{"formula": "Ag₃VS₄", "sg": "Pmn2₁, #31", "xc": "r²SCAN+rVV10", "energy cost of the most favourable interchange of two atoms of different species [eV]": 2.93}
{"formula": "Zn₈Al₈BiAs₇S₈", "sg": "R3m, #160", "xc": "r²SCANh", "bandgap calculated with spin–orbit coupling (SOC) [eV]": 1.16, "volumetric mass density [g cm⁻³]": 4.13, "energy relative to the most stable decomposition products [meV/atom]": 31}
{"formula": "Na26Li2Mg24RhBi25", "sg": "P2", "xc": "DFT (r2SCAN)", "remark": "the magnetic order is undecided", "net spin moment [Bohr magnetons per atom]": 0.0}
{"formula": "PtCuZn₂(111) surface", "sg": "Fm-3m, #225", "xc": "r²SCAN+rVV10", "electron work function [eV]": 4.4}
{"formula": "InAlSe₃", "sg": "Cc, #9", "xc": "DFT (r2SCAN)", "net spin moment [Bohr magnetons per atom]": 0.0}
{"formula": "Co₄Pt₅", "sg": "I4/mmm, #139", "xc": "DFT (r2SCAN)", "K0 [GPa]": 224}
{"formula": "Be4ZrN4", "sg": "P4/nbm", "xc": "DFT (r2SCAN)", "lightest principal electron mass [m₀]": 0.44, "heaviest principal electron mass [m₀]": 6.38, "splitting between the lowest and next conduction bands at the conduction band minimum [eV]": 0.46, "minimum energy separation to the next conduction band for states near the CBM [eV]": 0.21, "splitting between the spin-up and spin-down conduction band minima [eV]": 0.00, "smallest principal effective mass of holes [m₀]": 0.18}
{"formula": "LaCuPd₂S₄(211) surface", "sg": "P4₂/mmc, #131", "xc": "RPBE", "oxygen adsorption energy calculated with the RPBE functional [eV]": 0.79, "RPBE adsorption energy of CO [eV]": -0.89, "energy of adsorption of O minus that of CO using the Hammer–Hansen–Nørskov revised PBE (RPBE) functional [eV]": 1.68}